## BrClZr in R3m, no. 160
an independent-particle absorption spectrum (r2SCAN+rVV10, shifted to HSE06's gap) results
photovoltaic efficiency limit for an absorber thickness of 50 nm: 11.5 %
birefringence at 589 nm: 3.088
589 nm refractive index: 4.82
calculated blueshift of the optical absorption onset from the electronic band gap: 0.72 eV